Calculated properties

α′-CoFe(110) slab, 4.0 Å film; DFT-PBE; mean distance to the nearest neighbour 2.367 Å; distance between the film's outermost nuclei 2.006 Å; shortest distance between two atoms 2.367 Å
matlockite-type SrFI, nanosheet, 2 layers; PBE+D3(BJ); mean distance to the nearest neighbour 2.810 Å; height between the outermost atoms 14.95 Å; mean spacing of the layers 8.910 Å
NaBS₂(010) slab in P2₁/c, 8.2 Å film; DFT-PBEsol; mean distance to the nearest neighbour 1.989 Å; distance between the film's outermost nuclei 8.724 Å; shortest distance between two atoms 1.640 Å
InGaAl₂Sb₄(112̄0) slab in R3m, 11.0 Å film; DFT-PBEsol; mean distance to the nearest neighbour 2.672 Å; distance between the film's outermost nuclei 9.829 Å; shortest distance between two atoms 2.621 Å
TaW(010) slab in Cmmm, 11.6 Å film; DFT-PBE; mean distance to the nearest neighbour 2.758 Å; distance between the film's outermost nuclei 9.284 Å; shortest distance between two atoms 2.709 Å
MnAl₁₂(001) slab in Im3̄, 3.7 Å film; DFT-r2SCAN; mean distance to the nearest neighbour 2.649 Å; distance between the film's outermost nuclei 2.762 Å; shortest distance between two atoms 2.607 Å
WGeSi in I4mm, (110) surface, 11.6 Å film; DFT-PBE; mean distance to the nearest neighbour 2.565 Å; distance between the film's outermost nuclei 9.727 Å; shortest distance between two atoms 2.497 Å
Au₂Ag(0001) slab in P3̄m1, 7.0 Å film; DFT-r2SCAN; mean distance to the nearest neighbour 2.893 Å; distance between the film's outermost nuclei 4.736 Å; shortest distance between two atoms 2.893 Å
ThCr2Si2-type BaPd₂As₂(100) slab, 4.4 Å film; DFT-PBEsol; mean distance to the nearest neighbour 2.580 Å; distance between the film's outermost nuclei 2.397 Å; shortest distance between two atoms 2.468 Å
LuYO₃(112̄0) slab in P3m1, 5.4 Å film; DFT-PBEsol; mean distance to the nearest neighbour 2.104 Å; distance between the film's outermost nuclei 4.130 Å; shortest distance between two atoms 2.013 Å
TiCrCN(112̄0) slab in R3m, 8.9 Å film; DFT-PBEsol (remark: not the ground state); mean distance to the nearest neighbour 1.914 Å; distance between the film's outermost nuclei 7.455 Å; shortest distance between two atoms 1.762 Å
NaCl-type SnSe(110) slab, 6.3 Å film; DFT-PBEsol; mean distance to the nearest neighbour 2.890 Å; distance between the film's outermost nuclei 4.062 Å; shortest distance between two atoms 2.857 Å